Re segregated at the Σ5 (210)[001] symmetric tilt grain boundary in bcc Mo, areal solute density 1/0.89 nm⁻²; r2SCAN (remark: only its sign was checked against measurements); effect of solute on work of separation, per solute atom, Rice-Wang (positive = cohesion-enhancing, negative = embrittling), ground-state solute site on either fracture surface: 0.19 eV; change in work of separation per area, solute in the most favourable surface site on either side of the fracture: 0.03 J/m2
gaseous GaOF, name: fluorooxogallium; ωB97X-D3(BJ); net atomic charge of gallium in the Hirshfeld scheme: 0.75 e; net atomic charge of oxygen in the Hirshfeld scheme: -0.49 e; net atomic charge of fluorine in the Hirshfeld scheme: -0.26 e
alpha-Al2O3 (space group R-3c), Y on Al's site, charge +1, spin 1/2, about C1 symmetry, nucleus: O with 4 Al at 1.87 to 2.01 Å, 2.49 Å from the atom with the most spin; r2SCAN on HSE06 geometries; spin-up minus spin-down electron count in the atom's Voronoi cell: 0.108 electrons
bare Cu2O(111), ordered monolayer of the thiol C6H6S (R-SH → RS* + H*, R = phenyl, H* on a surface anion), 3.23 molecules per nm², 1 per cell; BEEF-vdW on rev-vdW-DF2 geometries (remark: not checked against measurements; a non-stoichiometric surface may be more stable; includes a rearrangement of the surface); reaction energy per molecule relative to the uncoated surface and gas-phase molecules (negative = favorable): -1.77 eV
non-crystalline InGaZnO4 formed by cooling at 270 kelvin per picosecond, Ga atom (neighbours O at 1.82, 1.87 and 1.91 Å; H at 1.55 Å; nearest metal Ga at 3.12 Å; 1.55 Å from the defect) at an O vacancy holding one H (charge -1; as H on metal; the missing O was bonded to 1 In, 1 Ga and 2 Zn; nearest metals Ga at 1.9 Å, Zn at 2.4 Å, Zn at 2.5 Å, In at 2.9 Å and Ga at 3.4 Å); LAK on r2SCAN geometries (remark: such values missed their lab check; a learned potential made the glass; it may ionize in a larger cell; metals trap two of the electrons, and in HSE06 such forms are almost never as stable as charge +1; the sign means little, as η is near 1); ⁷¹Ga NMR quadrupolar coupling parameter C_Q: -24.0 MHz; η (EFG): 0.99
the gas-phase dissociative ionization e⁻ + Mg(OMe) → Mg⁺ + OCH3 + 2 e⁻; r2SCAN-D4//ωB97X-D3(BJ) (remark: not checked against measurements); 0 K thermochemical limit for the reaction: 9.95 eV
gas-phase ion-pair formation e⁻ + Zr(NH2)3(NMe2) → Zr(NH2)3⁺ + NMe2⁻ + e⁻; B2GP-PLYP-D3(BJ)//ωB97X-D3(BJ) (remark: not checked against measurements); 0 K thermochemical limit for the reaction: 9.10 eV
ordered Hf0.5Zr0.5O2 (space group Pc), Si(Hf)–V(O) pair, polar orthorhombic phase, Hf and Zr in alternate (001) planes, charge 0, on the O site with 2 Hf at 2.04 to 2.13 Å and 1 Zr at 2.17 Å, atom: Hf with 6 O at 2.01 to 2.26 Å and 1 Si at 2.92 Å, 2.2 Å from the defect; r2SCAN; ground-state q_Bader(Hf): 2.56 e; shift in the QTAIM atomic charge of Hf from its value in the defect-free crystal: -0.10 e
gas-phase reaction cyclo[CH(SiH3)CHCHCHCH] → Cp + SiH3; r2SCAN-D4//PBE0-D3(BJ); reaction enthalpy at 298 K: 271.6 kJ mol⁻¹
[TiF5(OH)]²⁻ anion in water, S = 0 state in an octahedral environment; B3LYP-D4/C-PCM with no outer waters; min. bond length (Ti-F): 1.882 Å; max. Ti-F bond distance: 1.916 Å; Ti–OH distance: 1.917 Å
Y on Pd's site in free-standing monolayer PdSe2 (pentagonal); r2SCAN+rVV10 + SOC (remark: such values missed their lab check); donor level (0/+1) above E_v: 0.48 eV; donor level (0/+1) below E_c: 1.12 eV; (+1/0) charge transition level relative to the vacuum level: -5.12 eV; acceptor level (-1/0) above E_v: 1.02 eV; acceptor level (-1/0) below E_c: 0.59 eV; (0/-1) charge transition level relative to the vacuum level: -4.59 eV
the 180° domain wall on (010) in polar orthorhombic (Pca21) HfO2, with the tetragonal pattern reversed and the polar layers shifted by half a cell; r2SCAN+rVV10 (remark: not checked against measurements; the cell's two walls differ; a lower form on the path isn't counted); domain wall formation energy per unit area: 373.5 mJ/m²; barrier for rigid one-step wall motion, O staying in its cation tetrahedron: 306.4 mJ/m²
the gas-phase dissociative electron attachment e⁻ + BF3(PMe3) → BF2(PMe3)⁻ (as loosely held pieces) + F; B2GP-PLYP-D3(BJ)//ωB97X-D3(BJ) (remark: not checked against measurements); 0 K thermochemical limit for the reaction: 6.59 eV
bare NiSi(010), in the setting Pnma, whose b is the shortest axis, N atom (bonded to 2 C and Si, and to Si of the surface) of intact adsorbed SiH(NMe2)3, coverage 0.89 per nm²; PBEsol ΔSCF on r2SCAN+rVV10 geometries (remark: not checked against measurements; the thin slab distorts; the surface is metastable, as it has a lower form; at best metastable, as a reacted form is lower); N 1s XPS chemical shift vs. gas-phase SiH[N(CH3)2]3 (N bonded to 2 C and Si) after adding the surface's pre-adsorption work function: 0.72 eV
gas-phase reaction PbH2 → Pb + H2; r2SCAN-D4//PBE0-D3(BJ) (remark: not checked against measurements; the products need a change of spin); ΔH‡ (298 K), one step: 79.2 kJ mol⁻¹
Br-covered TiN(100) at a coverage of 8.4 Br atoms/nm², starting from the clean surface, reaction HBr(g) → Br(surface) + 1/2 H2(g), simulation cell with a 0.71 nm² cross-section parallel to the surface; RPBE//r2SCAN+rVV10 (remark: not checked against measurements); cumulative average reaction energy up to this coverage, starting from zero: -0.64 eV
SiHI2(ads) → SiI2(ads) + H(ads) on hexagonal MoSi2(10-11) (Si termination); harmonic transition-state theory on optB88-vdW//rev-vdW-DF2 (remark: the same calculation in rev-vdW-DF2 missed its lab check on barriers; the surface itself rearranges; an adsorbate has partly split; the saddle has no imaginary mode on a rigid slab; the barrier may be too low, as DFT didn't follow the whole path); log10(k_f/s⁻¹) at 200 °C: 11.1; log10(k_f/s⁻¹) at 300 °C: 11.4; log10(k_f/s⁻¹) at 400 °C: 11.6
outdiffusion of hydrogen at the Al3Ti(110) surface with Al termination, hydrogen coverage 1.4 nm⁻², from the most favorable site 2.15–4.3 Å beneath the surface to the most favorable one at most 2.15 Å beneath it, neglecting quantum tunneling; rev-vdW-DF2 + harmonic transition-state theory (remark: not checked against measurements); base-10 logarithm of the rate constant in s⁻¹ at 200 °C: 10.7; base-10 logarithm of the rate constant in s⁻¹ at 300 °C: 11.1; base-10 logarithm of the rate constant in s⁻¹ at 400 °C: 11.4
CaAuGa (space group Pnma), r²SCAN geometry, b < a < c setting; r2SCAN; ballistic conductance per unit area across the (111) plane: 0.416 ×10¹⁵ S/m²
aqueous equilibrium [Ni(C4H5O6)(H2O)4]⁺ + H2O ⇌ [Ni(C4H4O6)(H2O)5] + H⁺, ligand, in any protonation state: L-tartrate; r2SCAN-D4/SMD//B3LYP-D4 with no outer waters and a literature proton hydration energy (remark: the same calculation in ωB97M-V/SMD missed its lab check; the method's mean absolute error on like measurements is 4.0 log units); acid dissociation exponent at 25 °C: 1.4
ruthenium monoaluminide (RuAl) (space group Pm-3m), step running parallel to [011] on Al-terminated (100) terraces, unreconstructed, one layer high, from the vicinal (6 -1 1) surface with terraces 12.6 Å wide, second lowest-energy edge termination in PBEsol at midway chemical potentials, whose least coordinated atom is Al with 4 neighbours, with 1 more Al atom per period than the crystal and its terraces would have, for the Al atom with 8 neighbours within 3.09 Å; PBEsol; z − z_bulk (z along the outward normal of the vicinal surface): -0.23 Å; average change from bulk in the lengths of bonds to neighboring atoms: -2.7 %
beta-trisilicon tetranitride, C(Si)–O(N) pair, charge -1, C1 symmetry, atom: the defect's C, with 3 N and 1 Si as neighbours; r2SCAN; largest principal self-force constant with all other atoms frozen: 31.0 eV/Å²; middle eigenvalue of the on-site force-constant matrix with all other atoms held fixed: 22.5 eV/Å²; on-site force constant along the softest direction (all other atoms fixed): 20.6 eV/Å²
gaseous BMe3, name: trimethylborane; PBE0-D3(BJ)//ωB97X-D3(BJ); vertical ionization energy: 10.58 eV; adiabatic ionization potential: 9.61 eV
SiO2 glass, one H2O molecule, most stable site in a single supercell, center 2.69 Å from the nearest unperturbed host atom, shortest guest–host distance d(H–O) = 2.06 Å; rev-vdW-DF2 on r2SCAN+rVV10 geometries (remark: not checked against measurements; a learned potential made the glass); E_sol (vs. free gas, < 0 if bound): -0.36 eV